Simulation summary

crystal, symmetry, functional, remark, volume [A^3/atom]
KInF2Cl2, P4/mmm, r2SCAN meta-GGA, -, 23.7
AlRuBa₂O₆, #225, HSE06 hybrid DFT, not the ground state, 12.2